{"compound": "3C-SiC (F-43m) with Al on 0.926% of the Si sites (4.5×10²⁰ cm⁻³)", "system": "periodic array of neutral dopants, at the undoped r2SCAN lattice, no spin-orbit coupling", "method": "r²SCAN", "remark": "not checked against measurements", "band velocity relative to the undoped band's (corrected for the array's band folding, at the Fermi surface)": 0.94, "spectral weight kept by the unfolded band (at the Fermi surface) [%]": 82, "share of the band on Al (at the Fermi surface) [%]": 1.6, "share of the band on the replaced atom before doping (at the Fermi surface) [%]": 0.3}
{"compound": "2H-MoSe2 (P63/mmc) with Nb on 3.12% of the Mo sites (5.0×10²⁰ cm⁻³)", "system": "bulk layered crystal, periodic array of neutral dopants, at the undoped r2SCAN+rVV10 lattice, no spin-orbit coupling", "method": "LAK on r²SCAN+rVV10 geometries", "remark": "not checked against measurements", "band velocity relative to the undoped band's (corrected for the array's band folding, at the Fermi surface)": 0.96, "spectral weight kept by the unfolded band (at the Fermi surface) [%]": 80, "share of the band on Nb (at the Fermi surface) [%]": 5.6, "share of the band on the replaced atom before doping (at the Fermi surface) [%]": 2.2}